Calculated properties

Crystal  Case  Theory  Remark  Bader charge of O (mean over 2 atoms 2.3 Å from the defect's centre, the lower in value of 2 sorts there) [e]  Bader charge of O (one atom 2.3 Å from the defect's centre, the higher in value of 2 sorts there) [e]  Bader charge of O (one atom 2.6 Å from the defect's centre) [e]  Bader charge of Hf (one atom 2.8 Å from the defect's centre) [e]  Bader charge of Hf (one atom 2.9 Å from the defect's centre) [e]  Bader charge of O (mean over 4 atoms 3.2 Å from the defect's centre, the lower in value of 2 sorts there) [e]
m-HfO₂  (v_{O} + In_{Hf}) complex, defect charge -3, O site with CN = 3, host d(O–Hf) = 2.04–2.14 Å  r²SCAN  the vacancy's electrons may be shared out unevenly  -1.31  -1.27  -1.32  2.51  2.06  -1.33